## Cs2SrMgBr6 (space group No. 225)
MS0 results
energy of formation: -2.05 eV per atom

## B19 MoPt
r2SCAN results
energy of formation: -0.35 eV per atom

## K2PdO2 (space group No. 36)
HSE06 results
energy of formation: -1.06 eV per atom

## TiHfCN (space group No. 99)
SOGGA results
energy of formation: -1.45 eV per atom

## Al2CO (space group P-4m2)
HSE06 results
remark: doubtful: it includes the strain energy of another functional's geometry
energy of formation: -1.35 eV per atom

## Cd3Hg2Se2Te3 (space group No. 160)
r2SCAN results
energy of formation: -0.46 eV per atom

## BaPd2P2 (space group I4/mmm)
MS1 results
energy of formation: -0.76 eV per atom

## Ba4CaSe5 (space group No. 166)
LDA results
energy of formation: -2.06 eV per atom

## Tl3In2I5 (space group No. 12)
r2SCAN results
energy of formation: -0.77 eV per atom

## ZnCd5S4Te2 (space group No. 1)
WC results
remark: doubtful: it includes the strain energy of another functional's geometry
energy of formation: -0.52 eV per atom

## HfZr2Ti3Nb3Ga3 (space group No. 35)
PBEsol results
energy of formation: -0.28 eV per atom

## HfNi6Ge (space group No. 187)
rev-vdW-DF2 results
energy of formation: -0.34 eV per atom

## NaLiAl2Te4 (space group No. 82)
r2SCAN+D3(BJ) results
energy of formation: -0.81 eV per atom

## InGa2S2Se (space group No. 8)
rVV10 results
energy of formation: -0.59 eV per atom

## Ba3SrAg4Te6 (space group No. 8)
AM05 results
remark: doubtful: it includes the strain energy of another functional's geometry
energy of formation: -1.01 eV per atom

## Ba4Au (space group Pm-3m)
vdW-DF-C09 results
energy of formation: -0.09 eV per atom

## Ti4P5 (space group I4/m)
r2SCAN results
energy of formation: -1.03 eV per atom

## Sr2Ag2SiGe (space group No. 99)
PBEsol results
energy of formation: -0.37 eV per atom

## Ba2CrNbSO5 (space group I4mm)
r2SCAN results
remark: not the ground state
energy of formation: -2.67 eV per atom

## FeCo2Zn (space group No. 225)
vdW-DF-cx results
energy of formation: -0.04 eV per atom

## ZrSi3C4 (space group R3m)
rev-vdW-DF2 results
remark: doubtful: it includes the strain energy of another functional's geometry
energy of formation: -0.11 eV per atom

## ZrTiAu8 (space group P4/m)
PET-OMat-S (machine-learned potential) results
energy of formation: -0.38 eV per atom

## Sc5InYN7 (space group No. 160)
r2SCAN results
energy of formation: -1.80 eV per atom

## Sc4C2SbTe (space group No. 187)
PBEsol results
energy of formation: -0.87 eV per atom